Crystal	Space group	System	Functional	Remark	Result
Pd2Sn4Sb	#166	-	PBEsol	-	bulk elastic modulus 81 GPa
Y2CI2	#166	sheet, 2 layers	rVV10	-	electron affinity (EA) 4.71 eV
BaMnPF	#129	-	PBEsol+DMFT	-	largest paramagnetic-state d-shell local moment at long times 2.156 μ_B; largest instantaneous d-electron local moment 2.761 μ_B
ZrTi2Sn2Se10	#12	sheet, 1 layer	rev-vdW-DF2	doubtful: the gap is so narrow that the bands may be crossed or inverted	calculated energy band gap 0.10 eV
Sb4S3Se3	#26	sheet, 2 layers	r²SCAN+D3(BJ)	-	harmonic mean of the directional hole effective masses 0.876 m_0
LaPdAs	#194	zinc-on-arsenic substitution, 1 in 8	BEEF-vdW	doubtful: it includes the strain energy of another functional's geometry	ΔE_sub 2.08 eV
CaRhAl5	#123	-	r2SCAN	-	unit cell dimension a 4.291 angstrom; cell length c 6.884 angstrom
TaRuCu2	#139	nickel-on-ruthenium substitution, 1 in 9	r²SCAN+rVV10	-	ΔE_sub 0.44 eV
Ga3As2Sb	P-4m2	Ge substituting for Sb, 1 in 4	HSE06	-	calculated largest eigenvalue gap in the neighborhood of the Fermi level 0.556 eV; calculated highest occupied to lowest unoccupied eigenvalue gap 0.000 eV
MoAl4(101) surface	#87	12.4 Å film	r2SCAN	-	nearest-neighbor distance averaged over all atoms 2.637 angstrom; slab thickness d between the centres of the outermost atoms 11.62 angstrom; minimum nearest-neighbour distance 2.580 angstrom
Ba2CuZn(10-10) surface	#194	11.5 Å film	SevenNet-l3i5 (machine-learned potential)	-	surface energy per unit area 0.33 J/m²
MgCdZn4O6	#6	-	LDA	-	calculated largest eigenvalue gap in the neighborhood of the Fermi level 0.533 eV; calculated highest occupied to lowest unoccupied eigenvalue gap 0.533 eV
Pt4CuAl3	Fmmm	(100) surface, 9.9 Å film	PBEsol	doubtful	density of states within about 0.2 eV of the Fermi energy 0.386 states/eV per atom
MgZrCo(001) surface	#63	11.9 Å film	r2SCAN	-	nearest-neighbor distance averaged over all atoms 2.573 angstrom; slab thickness d between the centres of the outermost atoms 10.16 angstrom; minimum nearest-neighbour distance 2.475 angstrom
Ba2CdSe2F2	P-4m2	neutral Ba interstitial, 28-atom cell	MS-B86bl	-	calculated largest eigenvalue gap in the neighborhood of the Fermi level 1.312 eV; calculated highest occupied to lowest unoccupied eigenvalue gap 1.046 eV
EuOBr(100) surface	#129	9.9 Å film	PBEsol	-	surface energy per unit area 0.77 J/m²